Simulation summary

formula & space group & system & method & remark & result \\
\hline
beta-Si3N4 & P63/m & C on Si's site next to P on Si's site, charge +1, Cs symmetry, local vibrational mode: the 3rd highest of 5 & DFT-r2SCAN & - & share of the mode's kinetic energy (on the defect's C) 0.59; share of the mode's kinetic energy (on an N 1.41 Å from the defect's C, the higher in share of 2 such) 0.10; share of the mode's kinetic energy (on an N 1.41 Å from the defect's C, the lower in share of 2 such) 0.09; share of the mode's kinetic energy (on an N 1.38 Å from the defect's C) 0.04; angle of the motion from the c axis (for the defect's C) 1 degrees \\
AlI$_{2}$ adsorbed on Al-terminated RuAl(100) precovered with 20.5 O per nm² & - & 1.07 nm² cell & r2SCAN+rVV10//rev-vdW-DF2 & the same calculation in rev-vdW-DF2 missed its lab check on clean surfaces; the surface itself rearranges; the layer rearranges into a lower form than its reference; may include a further rebuilding of the surface & formation energy (against Al(s), HI(g) and H2(g)) -6.54 eV; change in adsorption energy from the clean surface (positive if weaker) -3.39 eV \\
second intermediate along the pathway by which H$_{3}$PO$_{4}$ breaks the Ti–O bond of TiF$_{3}$-OTi(OH)$_{3}$ (a cluster representing TiO$_{2}$) in water & - & 3 further explicit waters, etchant at 1 mol/L, a path on which the metal first binds the new group; at this point: with the bond whole and a new group other than water on the metal & ωB97M-V/SMD//B3LYP-D4 & - & Ti-O Wiberg bond order (bond to the leaving group) 0.39; intrinsic atomic orbital charge on the central Ti 1.62 e; intrinsic atomic orbital charge on the leaving O -0.77 e \\
single Sn atom on freestanding 1H-MoS$_{2}$ monolayer with two adjacent S vacancies in the top S layer & - & where it lands from above, in a periodic sheet of 79 atoms & HSE06+rVV10 on r2SCAN+rVV10 geometries & - & highest filled level relative to the vacuum (on the atom's side) -5.94 eV; lowest empty level relative to the vacuum (on the atom's side) -4.93 eV \\
anion dissociation (LaCl$_{2}$(SH)⁻ → LaCl(SH) + Cl⁻, gas phase) & - & - & ωB97M-V//ωB97X-D3(BJ) & not checked against measurements & dissociation energy at 0 K 3.15 eV \\
the gas-phase dissociative ionization e⁻ + W(NH2)3 → W(NH2)2⁺ + NH2 + 2 e⁻ & - & - & CCSD(T)//ωB97X-D3(BJ) & not checked against measurements & thermochemical threshold energy at 0 K 10.63 eV \\
tungsten disilicide & I4/mmm, no. 139 & C11b structure, in shear on (001) along [100], other stresses relaxed & DFT-r2SCAN & - & strain energy (at 1.4% shear strain) 1.8 meV/atom; strain energy (at 3.5% shear strain) 11.3 meV/atom; strain energy (at 7% shear strain) 45.1 meV/atom; strain energy (at 10.5% shear strain) 99.8 meV/atom; strain energy (at 14% shear strain) 174.2 meV/atom; strain energy (at 17.5% shear strain) 266.6 meV/atom \\
H-terminated Si(110) (one H per top-layer Si atom) & - & O atom (in C2H5O2; bonded to C, and to Si of the surface) of reacted acetic acid (turned into C2H5O2 (with H from the slab, on Si)), coverage 0.80 per nm² & r2SCAN on r2SCAN+rVV10 geometries & other products may be lower & Bader charge of O (ground state) -1.39 e; Bader charge of O (with the core hole, counting its charge) -0.82 e; adsorbate's gain of Bader electrons with the core hole (which overstates the charge transfer) 0.21 \\
amorphous oxide with a metal composition of In:Ga:Zn = 4:2:3 & - & O atom (bonded to 1 In, 1 Ga and 1 Zn; 2.91 Å from the defect) at an O vacancy (charge 0; the missing O was bonded to 3 In; nearest metals In at 1.6 Å, In at 2.0 Å, In at 2.2 Å, Ga at 3.0 Å and Zn at 3.2 Å) & DFT-r2SCAN & such values missed their lab check; a learned potential made the glass; the sign means little, as η is near 1 & quadrupole coupling C_Q of ¹⁷O -5.07 MHz; field-gradient asymmetry η 0.94 \\
4H-SiC & P63mc & B migration by the interstitial mechanism, path: the lowest for long-range travel within one plane, charge +3 & DFT-HSE06 & a rival form or path lies close; not checked against measurements & migration volume (positive if pressure raises the barrier) 3.8 Å³; slope of the migration barrier with tensile biaxial strain in the (001) plane -60 meV/%; slope of the migration barrier with tensile strain under uniaxial stress along [100] (minimum over orientations) -51 meV/%; slope of the migration barrier with tensile strain under uniaxial stress along [100] (maximum over orientations) 32 meV/% \\
reaction Ti(CH3CH(CH3)O)(NH2)* → Ti(CH3CH(CH3)OH)(NH)* on N/Ti-terminated TiN(100) & - & - & harmonic transition-state theory on rev-vdW-DF2 & this method missed its lab check on barriers & log10 of the forward rate constant in s⁻¹ (200 °C) -11.5; log10 of the forward rate constant in s⁻¹ (300 °C) -7.1; log10 of the forward rate constant in s⁻¹ (400 °C) -4.1; log10 of the backward rate constant in s⁻¹ (300 °C) 8.4 \\
amorphous SiO2 with 4.1 OH per nm² & - & reaction O-H* + SiMe3(NEt2) → O-SiMe2(NEt2)* + CH4 (first ligand exchange), 1.45 nm² cell & transition-state theory on ωB97M-V//r2SCAN+rVV10 with a CCSD(T) cluster correction & r2SCAN+rVV10 missed its lab check on barriers; one patch of a glass that a learned potential made & log10 of the rate constant of crossing the barrier in s⁻¹ (from the adsorbed state, 100 °C) -9.5; log10 of the rate constant of crossing the barrier in s⁻¹ (from the adsorbed state, 200 °C) -4.8; log10 of the rate constant of crossing the barrier in s⁻¹ (from the adsorbed state, 300 °C) -1.7; log10 of the rate constant of crossing the barrier in s⁻¹ (from the adsorbed state, 400 °C) 0.4 \\
amorphous InGaZnO$_{4}$ quenched at 3 K/ps & - & Zn atom (bonded to 4 O; 3.31 Å from the defect) at an O vacancy (charge +2; the missing O was bonded to 2 In and 1 Ga; nearest metals In at 2.5 Å, In at 2.6 Å, Ga at 2.6 Å, Ga at 3.2 Å and Zn at 3.2 Å) & DFT-r2SCAN & not checked against measurements; a learned potential made the glass; without the cell's charged background, about 0.2 eV higher per unit of positive charge; with the core hole its sign may differ & initial-state Zn 1s binding-energy shift (relative to its element's mean in the defect-free film) 0.12 eV; initial-state Zn 1s binding-energy shift (relative to the same atom without the defect) 0.10 eV \\
RhAl & Pm-3m & N trapped at a vacancy of Rh, N next to 4 Al and 1 Rh & PBEsol on rescaled r2SCAN geometries & not checked against measurements & binding energy of interstitial N to the vacancy (positive if they attract, without zero-point energy) 2.25 eV; binding energy of interstitial N to the vacancy (positive if they attract, with zero-point energy from r2SCAN) 2.25 eV \\
the gas-phase dissociation Ga(O2CH)2 → Ga(O2CH) + O2CH & - & - & B2GP-PLYP-D3(BJ)//ωB97X-D3(BJ) & not checked against measurements & bond dissociation energy at 0 K 2.53 eV \\
Cu2O(100) with 5.6 bridging OH per nm² (a model of copper's native oxide), carrying the product of RuCp2 → C10H9Ru* + H* (by C-H scission, and then H2O leaves to the gas, taking the surface's OH with it) & - & H2 adsorbed, 1.43 nm² cell, gas at 10 Pa & transition-state theory on r2SCAN+rVV10 & not checked against measurements; the precursor's own reaction is doubtful & log10 of the equilibrium fractional coverage by the intact molecule, ignoring reactions (250 °C) -7.5 \\
amorphous oxide with a metal composition of In:Ga:Zn = 2:3:1 & - & O vacancy (charge +1; the missing O was bonded to 2 In and 2 Ga; nearest metals In at 2.0 Å, In at 2.4 Å, Ga at 2.4 Å, Ga at 2.7 Å and Zn at 3.1 Å) & LAK on r2SCAN geometries & not checked against measurements; a learned potential made the glass; it may ionize in a larger cell; this form is never the stable one in HSE06 & standard deviation of the whole ESR pattern from In, Ga and H hyperfine splittings 321.3 mT; standard deviation of the whole ESR pattern from In, Ga and H hyperfine splittings (without the nucleus that adds most) 42.0 mT; participation ratio of the spin (as a share of a cell of about 170 atoms) 0.054 \\
the reaction Rh(acac)(cod)* → Rh(cod)* + acac* on Rh(111) precovered with 3.8 NH per nm² & - & 1.57 nm² cell, acac: acetylacetonate, cod: 1,5-cyclooctadiene & harmonic transition-state theory on RPBE//rev-vdW-DF2 & DFT didn't follow the whole path; may be too fast, as any rise to the separated fragments isn't counted; the reactant is unbound in this method, so this means little & log10 of the forward rate constant in s⁻¹ (200 °C) 9.8; log10 of the forward rate constant in s⁻¹ (300 °C) 10.5; log10 of the forward rate constant in s⁻¹ (400 °C) 10.9 \\
monoclinic HfO2 & P21/c & Sn on Hf's site next to interstitial N, charge -1, at a 3-fold site of O, C1 symmetry, local vibrational mode: the only one, mainly a stretch of O-N & PBEsol at r2SCAN's lattice & its lab check passed, but had no case like this & harmonic wavenumber 975 cm-1 \\
Si0.5Ge0.5(100)-(2×1), with one H on each dimer atom & - & reaction Ru(tmm)(CO)3 → Ru(tmm)(CO)2* + CO (Ru(tmm)(CO)3 = tricarbonyl(trimethylenemethane)ruthenium), 1.22 nm² cell, gas at 10 Pa & transition-state theory on r2SCAN+rVV10 & this method missed its lab check on sticking probabilities; one random arrangement of the alloy; with estimated vibrations & log10 of the net rate per site in s⁻¹, ignoring competing reactions (150 °C) -18.9; log10 of the net rate per site in s⁻¹, ignoring competing reactions (250 °C) -15.4; log10 of the net rate per site in s⁻¹, ignoring competing reactions (350 °C) -13.0; log10 of the net rate per site in s⁻¹, ignoring competing reactions (450 °C) -11.3 \\
gas-phase dissociative electron attachment e⁻ + GaMe2(CH2Ph) → GaMe(CH2Ph)⁻ + CH3 & - & - & PBE0-D3(BJ)//ωB97X-D3(BJ) & not checked against measurements & thermochemical threshold energy at 0 K 1.79 eV \\
NbRh & P2/m, no. 10 & r2SCAN structure, axes b < a < c & r2SCAN + Boltzmann transport with a constant mean free path & this method missed its lab check; the lattice has imaginary phonons at 295 K in one or more functionals & ordinary weak-field Hall coefficient at 295 K (negative if electron-like) (averaged over directions) 0.567 ×10⁻¹⁰ m³/C \\
SnO$_{2}$ (P42/mnm) doped on the Sn site at an atomic ratio Pb/(Pb+Sn) of 6.25% (1.7×10²¹ cm⁻³) & - & periodic array of neutral dopants, at the undoped r2SCAN lattice, no spin-orbit coupling & DFT-r2SCAN & not checked against measurements & shift of the valence band edge on doping (aligned at the host's cores) -0.019 eV; spectral weight kept by the valence band edge 99 %; share of the valence band edge on Pb 0.0 %; shift of the conduction band edge on doping (aligned at the host's cores) -0.179 eV; spectral weight kept by the conduction band edge 95 %; share of the conduction band edge on Pb 10 % \\
neutral Nb atom interacting with a neutral Hf atom in vacuum & - & lowest electronic state found, spin-unrestricted & scalar-relativistic r2SCAN & spin-contaminated, so the true ground state's may differ & net number of unpaired spins (1.8 Å apart) 1 \\